DFT results

We ran r²SCAN on the (0 0 1) surface of manganese iron germanide Mn2FeGe5 [No. 118] (remark: on (001), N next to Mn, H to Fe) and found that its r2SCAN NH3* dissociation barrier is 1.58 eV, its r2SCAN E_act for surface dissociation of NH3 (gas-phase initial state) is 0.73 eV and its NH3 dissociation TS energy (r2SCAN) is 0.729 eV.
We ran r²SCAN on the (1 1 1) surface of TiZnAl2 intermetallic [No. 123] (remark: on (111), N next to Al and Ti, H to Ti) and found that its r2SCAN NH3* dissociation barrier is 1.00 eV, its r2SCAN E_act for surface dissociation of NH3 (gas-phase initial state) is 0.24 eV and its NH3 dissociation TS energy (r2SCAN) is 0.24 eV.
When the (311) surface of C15 HfFe2 [Fd-3m] is calculated with r²SCAN (remark: on (311), N next to Hf, H to Fe and Hf), the r2SCAN NH3* dissociation barrier is 0.71 eV and the NH3 dissociation TS energy (r2SCAN) is -0.591 eV.
When the (0 1 1) surface of Hf3Mn2Ga6 intermetallic [No. 59] is calculated with r²SCAN (remark: on the Mn side of (011), next to Mn), the r2SCAN NH3* dissociation barrier is 1.00 eV, the adsorption energy ΔE_ads of NH3 dissociated into neighboring fragments, calculated with r2SCAN is -2.02 eV and the NH3 dissociation TS energy (r2SCAN) is -0.352 eV.
We ran r²SCAN on the (0001) surface of Zr2Zn3Al [R-3m] (remark: on the Zr side of (0001), next to Zr) and found that its r2SCAN NH3* dissociation barrier is 0.93 eV and its NH3 dissociation TS energy (r2SCAN) is -0.165 eV.
We ran r²SCAN on the (1 0 3) surface of cerium copper germanide CeCu2Ge2 [No. 139] (remark: on (103), N next to Ce, H to Ce and Ge) and found that its r2SCAN NH3* dissociation barrier is 1.36 eV, its r2SCAN E_act for surface dissociation of NH3 (gas-phase initial state) is 0.48 eV, its adsorption energy ΔE_ads of NH3 dissociated into neighboring fragments, calculated with r2SCAN is 0.00 eV and its NH3 dissociation TS energy (r2SCAN) is 0.481 eV.
When the (0001) surface of Cu5Si [P-62m] is calculated with r²SCAN (remark: on the Cu side of (0001), next to Cu), the r2SCAN NH3* dissociation barrier is 1.54 eV, the r2SCAN E_act for surface dissociation of NH3 (gas-phase initial state) is 0.95 eV, the adsorption energy ΔE_ads of NH3 dissociated into neighboring fragments, calculated with r2SCAN is -0.14 eV and the NH3 dissociation TS energy (r2SCAN) is 0.948 eV.
When the (10-14) surface of CaNbN2 [R-3m] is calculated with r²SCAN (remark: on (10−14), N next to Ca, H to Ca and N), the r2SCAN NH3* dissociation barrier is 0.45 eV and the NH3 dissociation TS energy (r2SCAN) is -0.161 eV.
We ran r²SCAN on a (1 1 0)-oriented Pt2Mo-type MoNi2 surface [No. 71] (remark: on (110), N next to Mo, H to Mo and Ni) and found that its r2SCAN NH3* dissociation barrier is 1.05 eV, its adsorption energy ΔE_ads of NH3 dissociated into neighboring fragments, calculated with r2SCAN is -1.20 eV and its NH3 dissociation TS energy (r2SCAN) is -0.177 eV.
When the (10-14) surface of zirconium tantalum carbide ZrTaC2 [No. 166] is calculated with r²SCAN (remark: on (10−14), N next to Zr, H to C and Zr), the r2SCAN NH3* dissociation barrier is 0.96 eV, the r2SCAN E_act for surface dissociation of NH3 (gas-phase initial state) is 0.11 eV and the NH3 dissociation TS energy (r2SCAN) is 0.109 eV.
We ran r²SCAN on a (0 1 0)-oriented Bi2SiTh3 surface [No. 70] (remark: on (010), N next to Th, H to Si and Th) and found that its r2SCAN NH3* dissociation barrier is 0.98 eV and its NH3 dissociation TS energy (r2SCAN) is -0.1 eV.
When the (001) surface of Mo12GeSi3 [Pmmm] is calculated with r²SCAN (remark: on the Mo2Ge side of (001), next to Mo), the r2SCAN NH3* dissociation barrier is 0.53 eV, the NH3 dissociation TS energy (r2SCAN) is -0.48 eV and the adsorption energy ΔE_ads of NH3 dissociated into neighboring fragments, calculated with r2SCAN is -1.88 eV.